Calculated properties

## WMoGe2Si2 in P4mm, Cr substituting for W, 1 in 4
PBEsol results
lattice constant a: 3.238 Å
lattice constant c: 7.983 Å
mean distance from the doped site to its 10 nearest neighbours: 2.619 Å
change in volume per atom: -1.190 %

## Al4PAs3 in R3m, rhombohedral, +3% biaxial strain in the (0001) plane ({111} of the parent cubic lattice)
PBEsol results
lattice constant a: 4.097 Å
lattice constant c: 38.38 Å

## BaPtSi3 in I4mm
PBEsol results
lattice constant a: 4.384 Å
lattice constant c: 9.978 Å
experiment: a = 4.409, c = 10.013 Å (BaNiSn3 type)

## IrCo3Si4 in R3, rhombohedral, point defect Au_Ir, substitution level 1/4
r2SCAN results
lattice constant a: 6.353 Å
lattice constant c: 7.847 Å
mean distance from the doped site to its 13 nearest neighbours: 2.633 Å
change in volume per atom: 1.101 %